First-principles data

I41/amd Mo2N(001) on Pnma SrHfO3(010) by r2SCAN+rVV10 (remark: this method failed a lab check: work of separation) => ideal work of separation (W_sep) 2.59 J/m^2
Sc3AlO [Pm-3m, no. 221] by r2SCAN => energy released on reaction with solid magnesium 0.00 eV per Mg atom, relative mass increase Δm/m_0 for the first Mg uptake step 0.0 %